First-principles data

According to r2SCAN meta-GGA, tetragonal InAuMg5 [P4/mmm, No. 123] has a bandwidth of hyperbolic dispersion of 0.00 eV and a mean imaginary part of the interband dielectric function from 800 to 2500 nm of 35.
According to r2SCAN meta-GGA, monoclinic GaIn4Mg [C2/m, No. 12] has a bandwidth of hyperbolic dispersion of 0.00 eV and a mean imaginary part of the interband dielectric function from 800 to 2500 nm of 88.
According to r2SCAN meta-GGA, hexagonal CuNiSrSi [P-6m2, No. 187] has a bandwidth of hyperbolic dispersion of 0.47 eV and a mean imaginary part of the interband dielectric function from 800 to 2500 nm of 18.
According to r2SCAN meta-GGA, orthorhombic SnPdMg [Pnma, No. 62] has a bandwidth of hyperbolic dispersion of 0.00 eV and a mean imaginary part of the interband dielectric function from 800 to 2500 nm of 42.